zirconium fluoride [P42/m, No. 84] was studied in r2SCAN, where its high-frequency relative permittivity equals 2.71, its frequency of the lowest-lying optical mode equals 74 cm-1, its frequency of the highest optical mode at the Γ point (LO–TO splitting included) equals 644 cm-1, its largest principal refractive index equals 1.65 and its maximum principal value of the zirconium Born effective charge tensor equals 5.51 e.